* zinc-blende GaP [F-43m], vacancy of P, charge -2, spin 1/2, about C2 symmetry, nucleus: P with 4 Ga at 2.34 to 2.41 Å, 2.41 Å from the atom with the most spin, mean of 2 alike: HSE06 (remark: this charge is never the stable one; the isotropic part lacks core polarization) ³¹P Fermi contact hyperfine constant 85.6 MHz, b(³¹P) (A∥ = a + 2b) 10.1 MHz